Calculated properties

[r2SCAN+rVV10] clean (100)-oriented TiN surface, reaction [C3H3N2]* + Ru(tmm)(CO)3 → [C3H3N2]Ru(tmm)(CO)2* + CO (Ru(tmm)(CO)3 = tricarbonyl(trimethylenemethane)ruthenium) at a full inhibitor layer of imidazole (bound by imidazole → C3H3N2* + ½ H2; 3.9 per nm²), less one molecule per cell,, A = 1.78 nm² per cell (remark: not checked against measurements): E(adsorbed products) − E(separated reactants) = -0.48 eV, E(separated products) − E(separated reactants) = -0.66 eV
[transition-state theory on HSE06-D3(BJ)//r2SCAN+rVV10] hydroxylated monoclinic HfO2(-111), with 2.3 terminal OH and 2.3 bridging OH per nm², reaction Hf(NMe2)4 → Hf(NMe2)3* + NMe2* (Hf(NMe2)4 = tetrakis(dimethylamido)hafnium) at a full inhibitor layer of (dimethylamino)trimethylsilane (bound by SiMe3(NMe2) + H* → SiC3H9* + C2H7N; 3.1 per nm²), 1.31 nm² cell, gas at 10 Pa (remark: not checked against measurements; from a constrained structure, not a true saddle; the final products' energy is unknown; with estimated vibrations): log10 of the site-normalized net reaction rate in s⁻¹ at 150 °C, with competing channels neglected = -57.3, log10 of the site-normalized net reaction rate in s⁻¹ at 250 °C, with competing channels neglected = -48.0, log10 of the site-normalized net reaction rate in s⁻¹ at 350 °C, with competing channels neglected = -41.7
[transition-state theory on r2SCAN+rVV10] α-cristobalite SiO2(101) with 4.9 single silanols per nm², reaction O-[C3H9Si]* + HfCl4 → O-HfCl3* + [C3H9Si]Cl at a full inhibitor layer of (dimethylamino)trimethylsilane (bound by SiMe3(NMe2) + H* → SiC3H9* + C2H7N; 2.5 per nm²), less one molecule per cell,, 1.63 nm² cell, gas at 10 Pa (remark: not checked against measurements; with estimated vibrations): log10 of the site-normalized net reaction rate in s⁻¹ at 150 °C, with competing channels neglected = -13.0, log10 of the site-normalized net reaction rate in s⁻¹ at 250 °C, with competing channels neglected = -10.7, log10 of the site-normalized net reaction rate in s⁻¹ at 350 °C, with competing channels neglected = -9.1
[optB88-vdW//r2SCAN+rVV10] Cu (111), bare, reaction [C6H6N]* + HfCp(OMe)3 → OMe* + [C6H6N]Hf(C5H5)(OMe)2 (HfCp(OMe)3 = (cyclopentadienyl)trimethoxohafnium) at a full inhibitor layer of aniline (bound by aniline → C6H6N* + ½ H2; 5.4 per nm²), A = 1.48 nm² per cell (remark: not checked against measurements; a surface atom is drawn up, over an unknown barrier): E(separated products) − E(separated reactants) = 1.69 eV
[transition-state theory on rev-vdW-DF2//r2SCAN+rVV10] Ru (0001), bare, reaction Rh(acac)3 → Rh(acac)2* + acac* (Rh(acac)3 = tris(acetylacetonato)rhodium) at a full inhibitor layer of aniline (bound by aniline → C6H6N* + ½ H2; 1.9 per nm²), at a gas pressure of 10 Pa, in a 1.57 nm² simulation cell (remark: not checked against measurements; with estimated vibrations): log10[k(250 °C)/s⁻¹] for the adsorbed precursor state reacting = -11.2
[rev-vdW-DF2//r2SCAN+rVV10] W (110), bare, reaction Mo(cht)(CO)3 → C10H7MoO3* + H* (by C-H scission; Mo(cht)(CO)3 = tricarbonyl(cycloheptatriene)molybdenum) at a full inhibitor layer of aniline (bound by aniline → C6H6N* + ½ H2; 2.7 per nm²), less one molecule per cell,, A = 1.48 nm² per cell (remark: not checked against measurements): transition-state energy referenced to the reactants at infinite separation = -0.63 eV, activation barrier from the adsorbed state = 0.46 eV, transition-state energy difference between the inhibited and uninhibited surfaces (inhibited − uninhibited, each at its best site) = 4.62 eV, E(adsorbed products) − E(separated reactants) = -1.63 eV